Simulation summary

DFT-r2SCAN run on InGaZnO4 in the amorphous state, Ga atom (neighbours O at 1.84, 1.85 and 1.87 Å; H at 1.69 Å; nearest metal Ga at 2.97 Å; 1.69 Å from the defect) at interstitial H (charge -1; as H on metal; nearest metals Ga at 1.7 Å, Zn at 1.7 Å, Ga at 3.0 Å, In at 3.3 Å and Ga at 3.4 Å) (remark: such values missed their lab check; a learned potential made the glass; the structure isn't a minimum in HSE06; usually not the lowest form at this charge) finished: C_Q (e²qQ/h) of ⁷¹Ga = 11.4 MHz, EFG asymmetry parameter η = 0.31